DFT results

formula	functional	remark	E_m(F_Ir–V_Ir) [eV]	migration energy of the F interstitial [eV]
F diffusion in the Ir bulk	DFT-PBEsol	the same calculation in r2SCAN missed its lab check	2.63	1.30